crystal & space group & system & functional & remark & result \\
\hline
AlCuPt2 & P2/m & +2% uniaxial deformation along [001] & WC & - & near-Fermi-level density of states (DOS, window half-width ≈ 0.2 eV) 0.488 states/eV per atom; mean carrier speed at the Fermi energy 5.092 10⁵ m/s \\
MoVB2 & Amm2 & - & LDA & - & near-Fermi-level density of states (DOS, window half-width ≈ 0.2 eV) 0.464 states/eV per atom; mean carrier speed at the Fermi energy 4.467 10⁵ m/s \\
PbAu2Sb & P4/mmm & - & optB88-vdW & - & near-Fermi-level density of states (DOS, window half-width ≈ 0.2 eV) 0.459 states/eV per atom; mean carrier speed at the Fermi energy 10.68 10⁵ m/s; elastic tensor component C11 92.12 GPa; elastic tensor component C12 87.19 GPa; elastic tensor component C13 32.88 GPa; elastic tensor component C33 154.8 GPa \\
MnRu3 & Pmmn & on the lattice of MnFe3 & mTASK & - & near-Fermi-level density of states (DOS, window half-width ≈ 0.2 eV) 0.632 states/eV per atom \\
PbPt2Si2 & P63/mmc & - & LDA & - & near-Fermi-level density of states (DOS, window half-width ≈ 0.2 eV) 0.334 states/eV per atom \\
Hf2CSe & P63/mmc & - & MGGAC & - & near-Fermi-level density of states (DOS, window half-width ≈ 0.2 eV) 0.170 states/eV per atom \\
CoMgK2H6 & P-3m1 & external pressure of 10 GPa & HSE06 & - & near-Fermi-level density of states (DOS, window half-width ≈ 0.2 eV) 0.231 states/eV per atom \\
WNa2Br6 & Fm-3m & - & LDA & - & near-Fermi-level density of states (DOS, window half-width ≈ 0.2 eV) 0.810 states/eV per atom \\
Pt2GeSi & Pmc21 & - & revTPSS & - & near-Fermi-level density of states (DOS, window half-width ≈ 0.2 eV) 0.245 states/eV per atom \\
Al4Co5Ti & P4/mmm & - & GGA-PBEsol & - & near-Fermi-level density of states (DOS, window half-width ≈ 0.2 eV) 0.588 states/eV per atom; electron spin polarization in an energy window around EF 8.79 %; highest spin magnetic moment among all atomic sites 0.184 μ_B \\
Pd4TiSc3 & I4/mmm & -1% biaxial strain parallel to (001) & r²SCAN & - & near-Fermi-level density of states (DOS, window half-width ≈ 0.2 eV) 0.845 states/eV per atom; strain energy 1.945 meV per atom; average in-plane normal stress (+ tensile, − compressive) -1.379 GPa \\
Lu2VNiO6 & R-3 & on the lattice of La2VNiO6 & GGA-PBEsol & doubtful & near-Fermi-level density of states (DOS, window half-width ≈ 0.2 eV) 0.421 states/eV per atom; electron spin polarization in an energy window around EF -99.98 %; highest spin magnetic moment among all atomic sites 1.370 μ_B \\
Pb2RhHf6 & P-62m & -1% uniaxial deformation along [0001] & r²SCAN & - & near-Fermi-level density of states (DOS, window half-width ≈ 0.2 eV) 0.683 states/eV per atom; uniaxial stress (tension positive) -1.034 GPa \\
Ag3Ti & I4/mmm & - & HSE06 & - & near-Fermi-level density of states (DOS, window half-width ≈ 0.2 eV) 0.399 states/eV per atom; electron spin polarization in an energy window around EF 22.51 %; highest spin magnetic moment among all atomic sites 1.162 μ_B \\
GaCu2AuMg4 & R-3m & - & vdW-DF & - & near-Fermi-level density of states (DOS, window half-width ≈ 0.2 eV) 0.271 states/eV per atom \\
Pd6FeHf & P4/mmm & -1.6% biaxial strain parallel to (001) & r2SCAN+rVV10 & - & near-Fermi-level density of states (DOS, window half-width ≈ 0.2 eV) 0.368 states/eV per atom; electron spin polarization in an energy window around EF -14.11 %; highest spin magnetic moment among all atomic sites 3.651 μ_B; orbital part of the moment on the most strongly magnetic element 0.051 μ_B; strain energy 6.241 meV per atom; average in-plane normal stress (+ tensile, − compressive) -4.221 GPa \\
Au4NbMg3 & P4/mmm & - & MS-PBEl & - & near-Fermi-level density of states (DOS, window half-width ≈ 0.2 eV) 0.396 states/eV per atom \\
Mg2CoCuO6 & R3 & on the lattice of Mg2IrCuO6 & r²SCAN & doubtful & near-Fermi-level density of states (DOS, window half-width ≈ 0.2 eV) 0.392 states/eV per atom; electron spin polarization in an energy window around EF -97.17 % \\
TaZr4C4 & I4/m & - & HISS+SOC & - & near-Fermi-level density of states (DOS, window half-width ≈ 0.2 eV) 0.356 states/eV per atom \\
Pt2BaGe & P63/mmc & - & r²SCAN & - & near-Fermi-level density of states (DOS, window half-width ≈ 0.2 eV) 0.448 states/eV per atom \\
SnAlCa6O2 & Fm-3m & - & SCAN & - & near-Fermi-level density of states (DOS, window half-width ≈ 0.2 eV) 0.572 states/eV per atom \\
Ru2LaBaO6 & P4/mmm & - & MS-B86bl & - & near-Fermi-level density of states (DOS, window half-width ≈ 0.2 eV) 0.413 states/eV per atom; electron spin polarization in an energy window around EF -78.16 %; highest spin magnetic moment among all atomic sites 1.068 μ_B \\
η-Sn4Au & Ccce & +1% uniaxial deformation along [010] & GGA-PBEsol & - & near-Fermi-level density of states (DOS, window half-width ≈ 0.2 eV) 0.437 states/eV per atom; uniaxial stress (tension positive) 0.376 GPa \\
WNb2Hf2C5 & R3m & - & TM & - & near-Fermi-level density of states (DOS, window half-width ≈ 0.2 eV) 0.270 states/eV per atom \\
BiIn2Ni3 & P6/mmm & - & HSE03 & - & near-Fermi-level density of states (DOS, window half-width ≈ 0.2 eV) 0.421 states/eV per atom \\
NiNbSi & Imma & - & vdW-DF3-opt2 & - & near-Fermi-level density of states (DOS, window half-width ≈ 0.2 eV) 0.666 states/eV per atom \\
TiAg2Al & P4/mmm & on the lattice of TiCu2Al & rMS-RPBEl & - & near-Fermi-level density of states (DOS, window half-width ≈ 0.2 eV) 0.752 states/eV per atom; mean carrier speed at the Fermi energy 4.331 10⁵ m/s \\
GaIr3La2Si4 & P-4m2 & external pressure of 3 GPa & SCAN & - & near-Fermi-level density of states (DOS, window half-width ≈ 0.2 eV) 0.596 states/eV per atom \\
Mn3CrMo4 & P4/mmm & +2% biaxial strain parallel to (001) & r²SCAN & doubtful & near-Fermi-level density of states (DOS, window half-width ≈ 0.2 eV) 0.909 states/eV per atom; electron spin polarization in an energy window around EF 42.66 %; highest spin magnetic moment among all atomic sites 2.885 μ_B; strain energy 7.204 meV per atom; average in-plane normal stress (+ tensile, − compressive) 4.179 GPa \\
Ba2Cu2MnO2Se2 & I4/mmm & - & r²SCAN & - & near-Fermi-level density of states (DOS, window half-width ≈ 0.2 eV) 0.080 states/eV per atom; electron spin polarization in an energy window around EF -27.08 %; highest spin magnetic moment among all atomic sites 4.420 μ_B \\
WIr2Co & Cmcm & - & SG4 & - & near-Fermi-level density of states (DOS, window half-width ≈ 0.2 eV) 0.829 states/eV per atom \\
WZr8 & I4/mmm & +1% biaxial strain parallel to (001), zero out-of-plane strain & r²SCAN & - & near-Fermi-level density of states (DOS, window half-width ≈ 0.2 eV) 1.542 states/eV per atom; strain energy 2.655 meV per atom; average in-plane normal stress (+ tensile, − compressive) 1.846 GPa \\